1. CdPbSrCl6 (space group P42nm, no. 102): r2SCAN+rVV10 formation enthalpy -1.87 eV atom⁻¹